DFT results

| Compound | Space group | System | Method | V/N [Å³/atom] |
|---|---|---|---|---|
| CoNi₄Si₁₀ | R3̄m | -2% uniaxial strain parallel to [0001] | GGA-PBE | 13.1 |